First-principles data

Compound  System  Method  Remark  Result
nitrogen substituting for oxygen together with added fluorine near the amorphous Al2O3/amorphous InGaZnO4 interface  0.2 Å from interface 1 on the amorphous InGaZnO4 side  HISS  one site in one model; the glass itself may hold the carrier; includes a wider rearrangement of the stack; its depth differs with its charge; the same calculation in HSE06 missed its lab check  thermodynamic transition level ε(+4/-1) relative to the valence band maximum of amorphous InGaZnO4 2.92 eV; thermodynamic transition level ε(+4/-2) relative to the valence band maximum of amorphous InGaZnO4 2.94 eV
Ga on Si's site near the interface of amorphous SiO2 on amorphous InGaZnO4 (model 2)  2.8 Å into the amorphous SiO2 from interface 1, at a site bonded to 4 O  HISS  one site in one model; a metastable level in HSE06; the same calculation in HSE06 missed its lab check  thermodynamic transition level ε(0/-1) relative to the valence band maximum of amorphous InGaZnO4 1.05 eV
interstitial O near the a-HfO2/a-InGaZnO4 interface  3.2 Å into the amorphous HfO2 from interface 2, bonded to 1 Hf + 1 O at charge +2, bonded to 1 Ga + 2 In + 1 Zn at charge -2  r2SCAN  one site in one model; one charge is only metastable; the glass itself may hold the carrier; the defect moves or rebonds away from this site; its depth differs with its charge; the same calculation in HSE06 missed its lab check  thermodynamic transition level ε(+1/0) relative to the valence band maximum of amorphous InGaZnO4 -0.24 eV